formula; symmetry; method; result
Cs2UO2Br4; P21/c; r²SCAN shifted to the HSE06 gap + SOC; "refractive index extrapolated to infinite wavelength 1.78; electronic part of the relative permittivity (εel) 3.16; index of refraction at 589 nm 1.83; double refraction at long wavelengths 0.042; double refraction for 589 nm light 0.065; constringence 17"
Hf2PN; #194; r²SCAN; "unscreened intraband plasma energy 3.12 eV; lowest unscreened intraband plasma energy over electric-field directions 2.60 eV; lowest bulk plasmon energy 20.68 eV; percentage of solar radiation absorbed by an opaque slab 42 %; visible transmittance T_vis at a film thickness of 10 nm 24 %; spectral extent of optical hyperbolicity 0.00 eV"
Tl2MgCdBr6; #148; r²SCAN+rVV10 shifted to the HSE06 gap; "E_onset (direct absorption, α = 1/μm) 3.66 eV; calculated blueshift of the absorption onset from the bandgap 0.40 eV; E_onset (direct absorption, α = 10/μm) 4.79 eV; direct absorption coefficient at 589 nm 0.00 per μm; photovoltaic efficiency limit of a 0.5 μm film from direct optical transitions 0.6 %"
TiRu6Ga5; #65; r²SCAN; "Ti 3d PDOS at EF (states/eV/Ti atom) 0.29; Ru 4d PDOS at EF (states/eV/Ru atom) 1.31; Ga 4s PDOS at EF (states/eV/Ga atom) 0.019; Ga 4p PDOS at EF (states/eV/Ga atom) 0.15"
Ag2Pt3O8; #12; r²SCAN; "relative change in magnetic moment per unit volumetric strain, (dM/M)/(dV/V) 0.24; bulk modulus B 101 GPa"
Zr3RhO; #63; r²SCAN; "imaginary dielectric function ε2 (interband only) at 0.5 eV 57; imaginary dielectric function ε2 (interband only) at 0.75 eV 40; imaginary dielectric function ε2 (interband only) at 1 eV 36; imaginary dielectric function ε2 (interband only) at 1.25 eV 30; imaginary dielectric function ε2 (interband only) at 1.5 eV 28; imaginary dielectric function ε2 (interband only) at 2 eV 19"
Y2RuRh; #123; r²SCAN; "unscreened plasma frequency 5.63 eV; vF,rms 7.15 ×10⁵ m/s; ρ0λ product 12.0 ×10⁻¹⁶ Ω m²; ħω_p,min 5.61 eV; Drude plasma energy (maximum over directions) 5.66 eV; figure of merit ρλ along the optimal transport axis 11.6 ×10⁻¹⁶ Ω m²"
TaNb2Te4Se2; #156; r²SCAN+rVV10; "unscreened plasma frequency 1.41 eV; vF,rms 2.40 ×10⁵ m/s; ρ0λ product 63.6 ×10⁻¹⁶ Ω m²; ħω_p,min 0.03 eV; Drude plasma energy (maximum over directions) 1.73 eV; figure of merit ρλ along the optimal transport axis 42.4 ×10⁻¹⁶ Ω m²"
MnCr2O4; Pnma; r²SCAN+U; "shortest Cr–O bond length 1.94 Å; shortest Mn–O bond length 2.24 Å"
C6H20Br2N2O2; #2; r²SCAN+rVV10; "per-atom electron population of the occupied C(2p) states 3.0; occupied C 2p band center relative to the valence band maximum -5.34 eV; per-atom electron population of the occupied H(1s) states 0.6; occupied H 1s band center relative to the valence band maximum -5.61 eV; per-atom electron population of the occupied O(2p) states 5.0; occupied O 2p band center relative to the valence band maximum -4.17 eV"
Ba2RhIrZn6; R-3m; r²SCAN; formation energy from the elements -0.40 eV per atom
Zr2TaRu5B2; #127; r²SCAN; "per-atom electron population of the occupied Zr(4d) states 2.8; mean energy of the filled zirconium 4d states measured from the Fermi level -2.60 eV; per-atom electron population of the occupied Ta(5d) states 3.7; mean energy of the filled tantalum 5d states measured from the Fermi level -2.90 eV; per-atom electron population of the occupied Ru(4d) states 7.3; mean energy of the filled ruthenium 4d states measured from the Fermi level -2.70 eV"
K3Mg2MnF9; #164; HSE; largest sphere-integrated Mn moment magnitude 4.26 μB
La2Co2Cu; #71; r²SCAN; Fermi-level density of states 0.58 per eV per atom
CsV2I8; #2; r²SCAN+U+rVV10; local magnetic moment on V 1.72 μB
V2CrCo; #123; r²SCAN; "magnitude of e²qQ/h at the Cr site 7.80 MHz; frequency of the uppermost Cr NQR line 3.90 MHz; electric field gradient Vzz at Co 1.39 ×10²¹ V/m²; η of the EFG at Co 0.00; magnitude of e²qQ/h at the Co site 14.1 MHz; frequency of the uppermost Co NQR line 3.03 MHz"
Sr3RhIn3Ge2; P-62m; r²SCAN; atomic volume 25.1 Å³/atom
Mg2Rh3Sb2; #160; r²SCAN; density of states at the Fermi level with spin-orbit coupling 0.19 per eV per atom
SrPt12B6; R-3m; r²SCAN; "imaginary dielectric function ε2 (interband only) at 3 eV 11; imaginary dielectric function ε2 (interband only) at 5 eV 5.8"
Gd(BF4)3; #176; r²SCAN shifted to the HSE06 gap; "refractive index for 589 nm light polarised normal to the c axis 1.36; n (E ∥ c, λ = 589 nm) 1.37"
PdZn2Al6; #71; r²SCAN; "unscreened plasma frequency 6.06 eV; vF,rms 9.80 ×10⁵ m/s; ρ0λ product 14.3 ×10⁻¹⁶ Ω m²; ħω_p,min 5.32 eV; Drude plasma energy (maximum over directions) 6.46 eV; figure of merit ρλ along the optimal transport axis 12.6 ×10⁻¹⁶ Ω m²"
Zr6CoZn; #139; r²SCAN; "magnitude of e²qQ/h at the Zn site 4.78 MHz; frequency of the uppermost Zn NQR line 1.43 MHz"
D03-type vanadium-gallium; -; r²SCAN; "electron DOS mass mde 1.9 m₀; 300 K effective density of conduction-band states NC 6.4e+19 cm^-3; energy difference from the first conduction band to the next with the same spin 0.84 eV; mh 0.56 m₀; hole density-of-states effective mass 3.3 m₀; Nv at 300 K 1.5e+20 cm^-3"
Cs3SiS3; #12; r²SCAN+rVV10; "E_above_hull 0.0 meV per atom; E_coh per atom 3.71 eV per atom; theoretical density 3.68 g/cm^3"